First-principles data

| formula | space group | method | computed dE_g/d ln V [eV] | pressure coefficient of the energy gap (dE_g/dp) [meV per GPa] | computed direct-gap volume deformation potential a_V [eV] |
|---|---|---|---|---|---|
| delafossite AlCuO2 | R-3m, #166 | r2SCAN meta-GGA | -3.40 | 18.8 | 1.28 |